Calculated properties

According to r2SCAN+rVV10, (Mg, W):HfO₂, antipolar orthorhombic Pbca, Mg/(all cations) = 3.12%, W/(all cations) = 3.12% (fully relaxed, single Hf₃₀MgWO₆₄ SQS) (remark: not checked against measurements) has a shortest edge of the pseudocubic cell of 4.983 Å, a middle edge of the pseudocubic cell of 5.042 Å and a longest edge of the pseudocubic cell of 5.209 Å. At the transition-state theory on rev-vdW-DF2 with r2SCAN+rVV10's prefactor level, a single Co adatom on bare WC(0001), ending in W (remark: the same calculation in r2SCAN+rVV10 missed its lab check on barriers) shows a rate per path of hopping in the easiest direction (25 °C) of 67000 s⁻¹, a rate per path of hopping in the easiest direction (100 °C) of 2.4e+06 s⁻¹, a rate per path of hopping in the easiest direction (250 °C) of 1.4e+08 s⁻¹ and a rate per path of hopping in the easiest direction (400 °C) of 1.3e+09 s⁻¹. At the DD-RSH-CAM level, Si on Zn's site in ZnTe (space group F-43m) shows a displacement of the Si atom from the lattice site (charge -2) of 1.23 Å. At the GGA-PBEsol level, monoclinic (P21/c) Hf0.5Zr0.5O2 with Li on 6.25% of the cation sites and compensating vacancies on 4.69% of the O sites (stress-free, one quasi-random Hf15Zr15Li2O61 cell) (remark: not checked against measurements; the polar phase is strongly distorted) shows an energy relative to the polar Pca21 phase of -45.3 meV per formula unit. According to RPBE//r2SCAN+rVV10, (2×1)-reconstructed Si(100) with one Br on every dimer atom after Br→F exchange of 1.7 per nm² (simulation cell with a 1.18 nm² cross-section parallel to the surface) (remark: r2SCAN+rVV10 missed its lab check on level shifts) has a shift of the vacuum level from the unmodified surface (against the potential deep in the slab) of 0.15 eV. According to ωB97M-V//ωB97X-D3(BJ), the gas-phase ligand exchange TaH3Cp2 + SiH2Cl2 → TaH2Cp2Cl + SiH3Cl (remark: not checked against measurements) has a reaction enthalpy at 298 K of 9.5 kJ/mol, a Gibbs energy of reaction at 100 °C and 1 bar of 9.6 kJ/mol, a Gibbs energy of reaction at 200 °C and 1 bar of 9.8 kJ/mol, a Gibbs energy of reaction at 300 °C and 1 bar of 10.1 kJ/mol and a Gibbs energy of reaction at 400 °C and 1 bar of 10.3 kJ/mol. According to HSE, interstitial O near the interface of SiO2 on Si3N4 (1.4 Å into the amorphous Si3N4 from interface 2, bonded to 2 Si at charge +2, bonded to 2 Si at charge -2) (remark: one site in one model; its depth differs with its charge; this method missed its lab check) has an isotropic N-14 hyperfine coupling of the atom with the most spin (charge state -1) of 35.6 MHz. According to PBEsol ΔSCF on r2SCAN+rVV10 geometries, an F atom (bonded to Ti of the surface) of reacted TaF5 (split into F4Ta (on Si and Ti) and F (on Ti)) on bare C54-TiSi2(001) (coverage 0.64 per nm²) (remark: its lab check passed, but had no case like this; the thin slab distorts; the surface is metastable, as it has a lower form; other products may be lower) has a core-level F 1s binding energy (from the Fermi level, calibrated to one measured line) of 683.73 eV. According to HSE06 ΔSCF on r2SCAN+rVV10 geometries, an N atom (in C8H24N4Ta; bonded to 2 C and Ta; one of 2 alike) of the adsorbed product of the step O-H* + Ta(NMe2)5 → O-Ta(NMe2)4* + HNMe2 on surface-hydroxylated m-ZrO₂(001) (7.5 OH_br/nm²) (at a coverage of 0.93/nm²) (remark: its lab check passed, but had no case like this; the product may have lower forms) has a core-level N 1s binding energy (from the vacuum level of the adsorbate-free surface, calibrated to one measured line) of 402.82 eV. According to transition-state theory on HSE06-D3(BJ)//r2SCAN+rVV10 with a ωB97M-V cluster correction, the reaction O-H* + O-Ge(OH)3* → (O)2Ge(OH)2* + H2O (condensation; following O-H* + GeCl4 → O-GeCl3* + HCl and then O-GeCl3* + H2O → O-GeCl2(OH)* + HCl and then O-GeCl2(OH)* + H2O → O-GeCl(OH)2* + HCl and then O-GeCl(OH)2* + H2O → O-Ge(OH)3* + HCl; the grafted Ge is bonded to one O of the surface) on amorphous SiO2 with 4.1 OH per nm² (1.45 nm² cell) (remark: not checked against measurements; one patch of a glass that a learned potential made) has a log10 of the rate constant of crossing the barrier in s⁻¹ (100 °C) of 3.1, a log10 of the rate constant of crossing the barrier in s⁻¹ (200 °C) of 4.9, a log10 of the rate constant of crossing the barrier in s⁻¹ (300 °C) of 6.1 and a log10 of the rate constant of crossing the barrier in s⁻¹ (400 °C) of 6.9. According to optB88-vdW on rev-vdW-DF2 geometries, an ordered monolayer of the phosphonic acid C11H26NO3P (R-PO(OH)2 → RPO3H* + H*, R = 11-aminoundecyl, H* on a surface anion) on bare GaN(10-10) (remark: not checked against measurements; a small difference, which magnifies errors; at one density or more, protons moved, so the layer isn't quite the equation's product) has a reaction energy per added molecule (on going from 2.43 to 3.04 per nm², negative if favourable) of -7.0 eV and a reaction energy per added molecule (on going from 3.04 to 4.06 per nm², negative if favourable) of -3.5 eV. At the r2SCAN + transition-state theory level, an O vacancy in amorphous InGaZnO4 of low density (4.75 g/cm³) (168-atom sample no. 8) (remark: a learned potential made the glass; not checked against measurements; corrected for the glass's own relaxation; a lower path may be missing) shows a log10 of the defect's diffusivity in cm²/s (at 100 °C, Fermi level at the conduction band minimum, with trapping at charge 0) of -20.1, a log10 of the defect's diffusivity in cm²/s (at 200 °C, Fermi level at the conduction band minimum, with trapping at charge 0) of -16.4, a log10 of the defect's diffusivity in cm²/s (at 300 °C, Fermi level at the conduction band minimum, with trapping at charge 0) of -14.0 and a log10 of the defect's diffusivity in cm²/s (at 400 °C, Fermi level at the conduction band minimum, with trapping at charge 0) of -12.3. At the r2SCAN ΔSCF on r2SCAN+rVV10 geometries level, an O atom (in HO3Ru; bonded to Ru, and to Ge of the surface) of reacted RuO4 (split into GeHO3Ru (with GeH from the slab, on Ge) and O (on Ge)) on 2×1-reconstructed Ge(100) slab with both atoms of every dimer singly H-terminated (at a coverage of 0.78/nm²) (remark: not checked against measurements; other products may be lower; less sure, as electrons probably drifted into a level that the hole pulls down) shows a core-level O 1s binding-energy shift (relative to O bonded to Ru in gaseous RuO4) of -5.39 eV and a final-state (screening) part of the O 1s shift (relative to O bonded to Ru in gaseous RuO4) of -2.51 eV. At the rev-vdW-DF2 level, SiH on Rh(100) shows a net Bader charge on the adsorbate of 0.68 e, a work function change on adsorption (one adsorbate per 1.16 nm²) of -0.03 eV and a highest harmonic wavenumber of the adsorbate of 2075 cm-1. According to transition-state theory on HSE06//r2SCAN+rVV10 with r2SCAN+rVV10's prefactor, atomic Pt on a single PtS₂ sheet (1T polytype, isolated adatom) (remark: the same calculation in r2SCAN+rVV10 missed its lab check on barriers) has a rate per path of hopping in the easiest direction (25 °C) of 4.1e+08 s⁻¹, a rate per path of hopping in the easiest direction (100 °C) of 2.3e+09 s⁻¹, a rate per path of hopping in the easiest direction (250 °C) of 1.6e+10 s⁻¹ and a rate per path of hopping in the easiest direction (400 °C) of 4.8e+10 s⁻¹. According to r2SCAN+rVV10, a Pca2_1 Hf₀.₅Zr₀.₅O₂ (111) slab in vacuum (6 cation layers) (polar axis c, Hf and Zr in alternate planes, with 1 × (OH⁻ added on the positive face and H⁺ added on the negative face), doped with 1 Ge for Hf per 45 Å² cell, dopants in the outermost cation layer at the polarization's negative face) (remark: not checked against measurements; includes a lasting rearrangement of the host; sensitive to the arrangement of H) has a change on doping in the vacuum-level step (polarization's positive face minus polarization's negative face) of -0.05 eV. At the RPBE-D3//r2SCAN+rVV10 level, W(CO)₆ adsorbed on hydroxylated m-HfO₂(001), 7.6 bridging OH nm⁻² (adsorbed without dissociation, 0.95/nm²) (remark: not checked against measurements) shows an adsorption energy (negative if bound) of -0.65 eV. At the r2SCAN + T-matrix and Boltzmann transport level, a nitrogen-for-oxygen substitution in bixbyite indium sesquioxide (defect charge -1, carrier-phonon scattering not included) (remark: this method missed its lab check on dopants that give free carriers; the defect's scattering is probably a little low) shows a lattice thermal conductivity at 300 K (1e17 defects/cm³) of 13.4 W/(m K), a lattice thermal conductivity at 300 K (1e18 defects/cm³) of 13.4 W/(m K), a lattice thermal conductivity at 300 K (1e19 defects/cm³) of 13.4 W/(m K), a lattice thermal conductivity at 300 K (1e20 defects/cm³) of 13.2 W/(m K) and a lattice thermal conductivity at 300 K (1e21 defects/cm³) of 11.8 W/(m K). At the r2SCAN+rVV10 level, boron nitride (space group P6₃/mmc) (layered hexagonal polymorph under tensile loading along [2-1-10], other stresses relaxed) (remark: past the first instability in r2SCAN+rVV10) shows a stiffness of the softest long-wavelength acoustic wave (at 25% tensile strain) of -80.6 GPa and a stiffness of the softest long-wavelength acoustic wave (at 27.5% tensile strain) of -635.2 GPa. According to LAK on r2SCAN geometries, an O atom (bonded to 2 In, 1 Ga and 1 Zn; 2.38 Å from the defect) at an O vacancy holding one H (charge -1; as H on metal; the missing O was bonded to 1 In, 2 Ga and 1 Zn; nearest metals Ga at 1.6 Å, Ga at 1.6 Å, Zn at 2.1 Å, In at 2.1 Å and In at 3.7 Å) in amorphous multicomponent oxide with In, Ga and Zn cations in a mole ratio of 2:1:1 (remark: such values missed their lab check; a learned potential made the glass; it may ionize in a larger cell; metals trap two of the electrons, and in HSE06 such forms are almost never as stable as charge +1) has a quadrupole coupling C_Q of ¹⁷O of -1.24 MHz. According to ωB97M-V/SMD//B3LYP-D4, the first intermediate in the aqueous cleavage of the Si-N bond of Si(NHSiH3)2(NH2)-NH2 (a cluster model of silicon nitride) by OH⁻ with N(CH3)4⁺ (3 further explicit waters, etchant at 1 mol/L, its parts already together, associative path; at this point: adduct) has a Si-N Wiberg bond order (bond to the leaving group) of 0.59, an intrinsic atomic orbital charge on the central Si of 1.68 e, an intrinsic atomic orbital charge on the leaving N of -0.99 e and a Si-O Wiberg bond order (new bond) of 0.46. According to r2SCAN+rVV10, one Br atom on free-standing monolayer h-BN with a single B vacancy whose 3 rim atoms are replaced by O (remark: barely checked against measurements) has a binding energy (at its deepest site, against the free atom, positive if bound) of 0.52 eV, an energy relative to ½ Br2 (at its deepest site) of 0.64 eV and an energy relative to an adatom on the pristine sheet (at its deepest site) of 0.00 eV. At the r²SCAN level, a zirconium-for-yttrium substitution adjacent to an aluminum-for-yttrium substitution in cubic yttrium(III) oxide (Y site (6 × O, 2.25–2.33 Å), q = -1) shows a Bader charge of O (one atom 4.3 Å from the defect's centre) of -1.44 e, a Bader charge of Y (mean over 2 atoms 4.5 Å from the defect's centre) of 2.20 e, a Bader charge of Y (one atom 4.7 Å from the defect's centre) of 2.19 e, a Bader charge of O (one atom 4.7 Å from the defect's centre) of -1.46 e and a Bader charge of O (one atom 6.4 Å from the defect's centre) of -1.46 e. According to HSE, a copper-for-aluminum substitution in alpha-aluminium oxide (N↑ − N↓ equivalent to 1 μB at q = +1 and 2 μB at q = 0) (remark: such energies were too low in their lab check) has a vertical emission energy if radiative (electron capture at charge +1) of 6.84 eV and a vertical photoionization energy (hole release from charge +1) of 1.28 eV.